Computed values

1. the gas-phase dissociative ionization e⁻ + WOF → WF⁺ + O + 2 e⁻: B2GP-PLYP-D3(BJ)//ωB97X-D3(BJ) (remark: not checked against measurements) 0 K thermochemical threshold energy 15.89 eV
2. gas-phase ion-pair formation e⁻ + S(OMe)2 → S(OMe)⁻ + OCH3⁺ (rearranged) + e⁻: B2GP-PLYP-D3(BJ)//ωB97X-D3(BJ) (remark: not checked against measurements) 0 K thermochemical threshold energy 8.24 eV